{"formula": "Co2LaBP", "sg": "I4mm, #107", "case": "Y replacing La (Y_La), 1 in 5", "xc": "rVV10", "density of states N(E) averaged over approximately E_F ± 0.4 eV [states/eV per atom]": 0.614}